PBEsol+U+V (U and V by linear response) run on Fe2WO6 in Pbcn, element: Fe finished: highest PBEsol+U+V on-site magnetic moment = 3.90 Bohr magnetons